First-principles data

DFT-r2SCAN gives an O atom (bonded to 2 In and 1 Ga; 3.46 Å from the defect) at an O vacancy holding one H (charge -1; as H on metal; the missing O was bonded to 1 In and 3 Zn; nearest metals In at 1.6 Å, In at 1.8 Å, Zn at 2.0 Å, Zn at 3.6 Å and In at 3.9 Å) in amorphous InGaZnO4 (cooled at 270 K/ps) (remark: such values missed their lab check; a learned potential made the glass; metals trap two of the electrons, and in HSE06 such forms are almost never as stable as charge +1; includes a lasting rearrangement of the glass) a nuclear quadrupole coupling constant C_Q of ¹⁷O of 4.62 MHz and a ηQ of 0.49.